{"compound": "hexagonal Hf4SiN3", "space_group": "P6_3/mmc", "system": "O substituting for N (site 1 of 2), sublattice concentration 1/18", "method": "r2SCAN-L", "remark": "doubtful: the k-mesh, or the interpolation on it, may be too coarse", "DOS near E_F (about ±0.4 eV) [states/eV per atom]": 0.374}
{"compound": "monoclinic Ir3PtNi4Si8", "space_group": "Pm", "system": "neutral Ir monovacancy (next to 4 Ir and 6 Si), supercell size: 32 atoms, reference: pure elements", "method": "PBEsol", "defect formation energy [eV]": 1.82}
{"compound": "D019 Ti3Sn", "space_group": "P6_3/mmc", "method": "v2-sregTM", "DOS near E_F (about ±0.4 eV) [states/eV per atom]": 1.193}
{"compound": "tetragonal NbRu5NiAl5", "space_group": "I-4m2", "system": "neutral Al monovacancy (site 3 of 3), supercell size: 24 atoms, reference: pure elements", "method": "MS0", "remark": "doubtful: it includes the strain energy of another functional's geometry", "defect formation energy [eV]": 4.69}
{"compound": "hexagonal SrAu3Zn2", "space_group": "P6/mmm", "system": "Li substituting for Zn, 16.7% Li doping", "method": "PBEsol+D3(BJ)", "DOS near E_F (about ±0.4 eV) [states/eV per atom]": 0.387}
{"compound": "face-centered cubic nickel", "system": "substitutional vanadium, sublattice concentration 1/27", "method": "BEEF-vdW", "remark": "doubtful", "substitution energy E_sub [eV]": -0.78}
{"compound": "clinopyroxene manganese metagermanate", "system": "(001) face, 7.7 Å thin film", "method": "HSE06", "remark": "not the ground state", "⟨d_NN⟩ [angstrom]": 1.796, "height difference between the highest and lowest nuclei in the film [angstrom]": 6.630, "shortest interatomic distance [angstrom]": 1.695}
{"compound": "L12 YPd3", "system": "(111) face, 9.4 Å thin film", "method": "PET-OMAD-S (machine-learned potential)", "surface energy [J/m^2]": 1.41}
{"compound": "BaIn4Bi2", "space_group": "P42/mnm", "system": "(100) surface, 9.1 Å film", "method": "v2-sregTM", "electron work function [eV]": 3.90}
{"compound": "BaCaScTaO6", "space_group": "F-43m", "method": "LDA", "heat of formation [eV/atom]": -3.50}
{"compound": "orthorhombic MgCuO2", "space_group": "Cmme", "system": "Ag substituting for Cu, sublattice concentration 1/8", "method": "vdW-DF-cx", "DOS near E_F (about ±0.4 eV) [states/eV per atom]": 0.278}
{"compound": "tetragonal Mn3Co4Ga", "space_group": "I4/mmm", "system": "(100) face, 7.9 Å thin film", "method": "r2SCAN+rVV10", "magnetization M [μB per atom]": 1.97}